First-principles data

crystal; space group; case; method; remark; result
Mn2TaS6; C2/m; two-dimensional crystal, 1 layer; DFT-LDA; -; "density of states within about 0.2 eV of the Fermi level 0.444 states/eV per atom; spin polarisation near the Fermi level -78.55 %; largest spin moment on one atom 2.497 μB"
Ni8Te; I4/mmm; (001) surface, 7.2 Å film; PBEsol+DMFT; -; "largest lasting moment of a d shell in the paramagnet 0.509 μB; largest instantaneous moment of a d shell 1.026 μB; mass enhancement of the quasiparticles 2.713"
ramsdellite TiO2; -; point defect Lu_Ti, 1 in 8; HSE; -; substitution energy 2.05 eV
HfGe3Si2N8; R3m; point defect V_N^0 (next to 2 Ge and 2 Si), 28-atom cell; r²SCAN; -; "mean outward shift of the defect site's first shell of neighbours 0.040 Å; largest shift of a host atom 0.186 Å"
BiPd3; Pmma; point defect Mg_Bi (site 2 of 2), 1 in 8; r²SCAN; -; density of states within about 0.4 eV of the Fermi level 0.480 states/eV per atom
TiBa2O4; P21/c; point defect Fe_Ti, 1 in 4; TM; -; "net spin moment of the cell 0.000 μB; largest spin moment on one atom 0.017 μB"
VTaHfC2 (11-20) surface; R3m; 7.8 Å film; r²SCAN; -; "mean distance to the nearest neighbour 2.056 Å; distance between the film's outermost nuclei 6.367 Å; shortest distance between two atoms 1.923 Å"
AlInO3; R3; point defect Zn_Al (site 2 of 2), 1 in 8; GGA-PBEsol; -; "net spin moment of the cell 1 μB; largest spin moment on one atom 0.120 μB"
Ag2TeCl6; R-3; two-dimensional crystal, 1 layer; rev-vdW-DF2; -; mean electron effective mass 0.95 electron masses
MoW2Nb8; C2/m; -; MACE-MPA-0 (machine-learned potential); -; lowest optical phonon at the zone centre (negative if imaginary) 117.5 cm⁻¹
Al6Ni2Co3Rh; C2/m; -; HSEsol; -; "density of states within about 0.4 eV of the Fermi level 0.213 states/eV per atom; spin polarisation near the Fermi level 21.67 %; largest spin moment on one atom 1.337 μB"
Ti4MnAu3; P4/mmm; Zr substituting for Ti (13-fold site), 25% Zr; r²SCAN; -; "lattice constant a 3.040 Å; lattice constant c 14.48 Å; mean distance from the doped site to its 13 nearest neighbours 2.947 Å; change in volume per atom 4.788 %"
Ga7Au2Ca3; C2/m; -; r²SCAN; -; density of states within about 0.4 eV of the Fermi level 0.333 states/eV per atom
InBiTeS2; Pm; -; SCAN+rVV10; doubtful; hole mass (harmonic mean over directions) 0.533 m_e
ZrHfS2Se2; C2/m; two-dimensional crystal, 2 layers; optB88-vdW; -; ionization potential 6.18 eV
GaIrSr2O6; C2/m; -; MACE-MPA-0 (machine-learned potential); -; bulk modulus 146 GPa